First-principles data

Within DFT (PBE), AlB2-type magnesium diboride (space group P6/mmm) is found to have a ρ$_{0λ}$ within the basal plane of 8.488 10⁻¹⁶ Ω m² and an out-of-plane (c-axis) ρλ product of 10.67 10⁻¹⁶ Ω m².
Within LDA (VWN), MoSb (space group P-6m2) is found to have a ρ$_{0λ}$ within the basal plane of 14.70 10⁻¹⁶ Ω m² and an out-of-plane (c-axis) ρλ product of 13.66 10⁻¹⁶ Ω m².
Within DFT (PBEsol), hcp rhenium (-2.4% biaxial strain in the (0001) plane) is found to have a ρ$_{0λ}$ within the basal plane of 6.479 10⁻¹⁶ Ω m², an out-of-plane (c-axis) ρλ product of 4.060 10⁻¹⁶ Ω m², a strain energy per atom of 45.96 meV per atom and an average of the two in-plane principal stresses (tension taken as positive) of -21.86 GPa.
Within DFT (PBE), rock-salt zirconium mononitride (+3.6% biaxial strain in the (001) plane) is found to have a ρ$_{0λ}$ within the basal plane of 7.266 10⁻¹⁶ Ω m², an out-of-plane (c-axis) ρλ product of 6.521 10⁻¹⁶ Ω m², a strain energy per atom of 48.63 meV per atom and an average of the two in-plane principal stresses (tension taken as positive) of 16.63 GPa.
WC-type molybdenum phosphide (at 8 GPa) was studied in DFT (PBE), where its ρ$_{0λ}$ within the basal plane equals 12.45 10⁻¹⁶ Ω m² and its out-of-plane (c-axis) ρλ product equals 8.884 10⁻¹⁶ Ω m².
AgMo (space group P4/nmm) (on the lattice of ZrAg) was studied in r2SCAN meta-GGA, where its ρ$_{0λ}$ within the basal plane equals 9.337 10⁻¹⁶ Ω m² and its out-of-plane (c-axis) ρλ product equals 15.33 10⁻¹⁶ Ω m².
γ-TiAl (space group P4/mmm) (-1.5% biaxial strain in the (001) plane) was studied in optB88-vdW, where its ρ$_{0λ}$ within the basal plane equals 7.967 10⁻¹⁶ Ω m², its out-of-plane (c-axis) ρλ product equals 10.19 10⁻¹⁶ Ω m² and its average of the two in-plane principal stresses (tension taken as positive) equals -2.460 GPa.
CHfTi (space group R3m) was studied in r2SCAN meta-GGA, where its ρ$_{0λ}$ within the basal plane equals 10.92 10⁻¹⁶ Ω m² and its out-of-plane (c-axis) ρλ product equals 18.06 10⁻¹⁶ Ω m².
TaWMoP3 (space group P3m1) was studied in DFT (PBEsol), where its ρ$_{0λ}$ within the basal plane equals 13.94 10⁻¹⁶ Ω m², its out-of-plane (c-axis) ρλ product equals 10.77 10⁻¹⁶ Ω m², its ν$_H$ equals 0.254, its longitudinal wave speed c$_L$ in a polycrystal equals 6.333 km s⁻¹, its v$_t$ (polycrystal) equals 3.639 km s⁻¹ and its elastic Debye temperature θ$_D$ equals 492.4 K.
Within DFT-LDA, fcc aluminum (+0.8% biaxial strain in the (111) plane) is found to have a ρ$_{0λ}$ within the basal plane of 4.871 10⁻¹⁶ Ω m², an out-of-plane (c-axis) ρλ product of 4.981 10⁻¹⁶ Ω m², a strain energy per atom of 1.028 meV per atom and an average of the two in-plane principal stresses (tension taken as positive) of 1.298 GPa.
Within r2SCAN meta-GGA, Ag$_2$InSn (space group P4/mmm) is found to have a ρ$_{0λ}$ within the basal plane of 8.962 10⁻¹⁶ Ω m² and an out-of-plane (c-axis) ρλ product of 10.77 10⁻¹⁶ Ω m².
Within DFT (PBEsol), γ-CuTi (+3% biaxial strain in the (001) plane, other dimensions held) is found to have a ρ$_{0λ}$ within the basal plane of 10.08 10⁻¹⁶ Ω m², an out-of-plane (c-axis) ρλ product of 15.97 10⁻¹⁶ Ω m², a strain energy per atom of 22.75 meV per atom and an average of the two in-plane principal stresses (tension taken as positive) of 8.252 GPa.
Within DFT (PBEsol), AuIn$_2$ (space group Fm-3m) (-0.5% uniaxial strain along [001]) is found to have a ρ$_{0λ}$ within the basal plane of 11.19 10⁻¹⁶ Ω m², an out-of-plane (c-axis) ρλ product of 11.04 10⁻¹⁶ Ω m², a strain energy per atom of 0.002 meV per atom and a tension-positive uniaxial stress of -0.118 GPa.
fcc iridium (space group Fm-3m) (-1.5% biaxial strain in the (001) plane) was studied in DFT (PBE), where its ρ$_{0λ}$ within the basal plane equals 3.709 10⁻¹⁶ Ω m² and its out-of-plane (c-axis) ρλ product equals 3.423 10⁻¹⁶ Ω m².
Al$_2$RhTi (space group P-6m2) (on the lattice of TiAgAl2) was studied in DFT (PBEsol), where its ρ$_{0λ}$ within the basal plane equals 8.796 10⁻¹⁶ Ω m² and its out-of-plane (c-axis) ρλ product equals 15.97 10⁻¹⁶ Ω m².
TaW3 (space group P4/mmm) was studied in DFT (PBEsol), where its ρ$_{0λ}$ within the basal plane equals 8.982 10⁻¹⁶ Ω m² and its out-of-plane (c-axis) ρλ product equals 8.854 10⁻¹⁶ Ω m².
NiAs-type palladium monotelluride (-0.75% biaxial strain in the (0001) plane) was studied in DFT (PBEsol), where its ρ$_{0λ}$ within the basal plane equals 11.94 10⁻¹⁶ Ω m², its out-of-plane (c-axis) ρλ product equals 6.822 10⁻¹⁶ Ω m², its strain energy per atom equals 1.380 meV per atom and its average of the two in-plane principal stresses (tension taken as positive) equals -1.356 GPa.
N$_2$NbTa (space group P-3m1) was studied in r2SCAN meta-GGA, where its ρ$_{0λ}$ within the basal plane equals 16.05 10⁻¹⁶ Ω m² and its out-of-plane (c-axis) ρλ product equals 17.61 10⁻¹⁶ Ω m².
Within DFT (PBEsol), AlCu$_3$ (space group P-6m2) (on the lattice of NiCu3) is found to have a ρ$_{0λ}$ within the basal plane of 9.059 10⁻¹⁶ Ω m² and an out-of-plane (c-axis) ρλ product of 8.906 10⁻¹⁶ Ω m².
Within DFT (PBEsol), rock-salt titanium mononitride (-2% uniaxial strain along [111]) is found to have a ρ$_{0λ}$ within the basal plane of 6.004 10⁻¹⁶ Ω m², an out-of-plane (c-axis) ρλ product of 5.694 10⁻¹⁶ Ω m², a strain energy per atom of 5.030 meV per atom and a tension-positive uniaxial stress of -8.835 GPa.
tetragonal yttrium dicarbide (-3% uniaxial strain along [001]) was studied in DFT (PBEsol), where its ρ$_{0λ}$ within the basal plane equals 11.94 10⁻¹⁶ Ω m², its out-of-plane (c-axis) ρλ product equals 7.682 10⁻¹⁶ Ω m², its strain energy per atom equals 21.16 meV per atom and its tension-positive uniaxial stress equals -17.96 GPa.
Within DFT (PBEsol), TaMo2 (space group I4/mmm) is found to have a ρ$_{0λ}$ within the basal plane of 8.279 10⁻¹⁶ Ω m² and an out-of-plane (c-axis) ρλ product of 9.629 10⁻¹⁶ Ω m².
Within DFT (PBEsol), barium metal (Ba) (space group Im-3m) (+2.4% uniaxial strain along [111], other dimensions held) is found to have a ρ$_{0λ}$ within the basal plane of 24.33 10⁻¹⁶ Ω m², an out-of-plane (c-axis) ρλ product of 22.96 10⁻¹⁶ Ω m², a strain energy per atom of 2.501 meV per atom and a tension-positive uniaxial stress of 0.556 GPa.
Within DFT (PBEsol), C$_2$TaV (space group P-6m2) (on the lattice of TaNbC2) is found to have a ρ$_{0λ}$ within the basal plane of 11.84 10⁻¹⁶ Ω m² and an out-of-plane (c-axis) ρλ product of 6.172 10⁻¹⁶ Ω m².
Within r2SCAN meta-GGA, D022 titanium trialuminide is found to have a ρ$_{0λ}$ within the basal plane of 14.00 10⁻¹⁶ Ω m² and an out-of-plane (c-axis) ρλ product of 15.68 10⁻¹⁶ Ω m².
HfNbC2 (space group P-3m1) was studied in DFT (PBE), where its ρ$_{0λ}$ within the basal plane equals 11.51 10⁻¹⁶ Ω m² and its out-of-plane (c-axis) ρλ product equals 19.48 10⁻¹⁶ Ω m².
AlIrRhTi (space group P4mm) (on the lattice of TiRhCoAl) was studied in r2SCAN meta-GGA, where its ρ$_{0λ}$ within the basal plane equals 7.616 10⁻¹⁶ Ω m² and its out-of-plane (c-axis) ρλ product equals 30.65 10⁻¹⁶ Ω m².
hcp osmium (at 3 GPa) was studied in DFT (PBE), where its ρ$_{0λ}$ within the basal plane equals 6.446 10⁻¹⁶ Ω m² and its out-of-plane (c-axis) ρλ product equals 4.360 10⁻¹⁶ Ω m².
sodium titanium disulfide (NaTiS$_2$) (space group R-3m) was studied in r2SCAN meta-GGA, where its ρ$_{0λ}$ within the basal plane equals 11.13 10⁻¹⁶ Ω m² and its out-of-plane (c-axis) ρλ product equals 194.6 10⁻¹⁶ Ω m².
Within DFT (PBEsol), Nb3CN2 (space group I4/mmm) is found to have a ρ$_{0λ}$ within the basal plane of 4.974 10⁻¹⁶ Ω m², an out-of-plane (c-axis) ρλ product of 7.189 10⁻¹⁶ Ω m², a ν$_H$ of 0.272, a longitudinal wave speed c$_L$ in a polycrystal of 8.170 km s⁻¹, a v$_t$ (polycrystal) of 4.573 km s⁻¹ and an elastic Debye temperature θ$_D$ of 687.9 K.
Within DFT (PBE), hcp scandium (at 3 GPa) is found to have a ρ$_{0λ}$ within the basal plane of 13.47 10⁻¹⁶ Ω m² and an out-of-plane (c-axis) ρλ product of 5.026 10⁻¹⁶ Ω m².
fluorite-type niobium dihydride (space group Fm-3m) (+2.4% uniaxial strain along [001], other dimensions held) was studied in r2SCAN meta-GGA, where its ρ$_{0λ}$ within the basal plane equals 8.643 10⁻¹⁶ Ω m², its out-of-plane (c-axis) ρλ product equals 7.635 10⁻¹⁶ Ω m², its strain energy per atom equals 3.906 meV per atom and its tension-positive uniaxial stress equals 6.489 GPa.